According to rev-vdW-DF2, a substitutional O atom in the top layer of Pd(111) (O moves off-site on relaxation) (remark: metastable, as the impurity lies lower away from the site) has a signed vertical distance of O above the clean slab's top atoms of 1.07 Å, an off-site displacement of O of 1.97 Å, a minimum O–Pd interatomic distance of 1.90 Å, an AIM atomic charge q_O of -0.62 e and a largest shift in a host atom's position of 0.07 Å.